{"formula": "ScZrSi2", "sg": "Amm2, #38", "xc": "r2SCAN", "magnetic moment [μB per atom]": 0.00}
{"formula": "YCu4Zn", "sg": "P-6m2, #187", "xc": "PBE", "magnetic moment [μB per atom]": 0.00}
{"formula": "RbGeCl3", "sg": "R3m", "xc": "HSE06", "magnetic moment [μB per atom]": 0.00}
{"formula": "YTiGe", "sg": "P4/nmm, #129", "xc": "PBEsol", "magnetic moment [μB per atom]": 0.00}
{"formula": "AgAsS", "sg": "Pnma", "xc": "r2SCAN+D4", "magnetic moment [μB per atom]": 0.00}
{"formula": "Na3LiBe2F8", "sg": "P21/c", "xc": "r2SCAN", "magnetic moment [μB per atom]": 0.00}
{"formula": "CaZn2AsP", "sg": "P3m1, #156", "xc": "r2SCAN", "magnetic moment [μB per atom]": 0.00}
{"formula": "Mo3Si4", "sg": "I4/mmm, #139", "xc": "PBEsol", "magnetic moment [μB per atom]": 0.00}